Calculated properties

According to optB86b-vdW on r2SCAN geometries, vacancy-mediated Y diffusion in Al₂Pt (space group Fm-3m) (substituting for Al, as a complex with a vacant Al site) (remark: not checked against measurements; may not be converged with the cell's size) has a binding energy of the solute–vacancy pair (positive values mean binding) of 0.65 eV.